crystal	space group	method	average ħω_LO [meV]
monoclinic CuScS₂	P2/m, No. 10	r2SCAN meta-GGA	40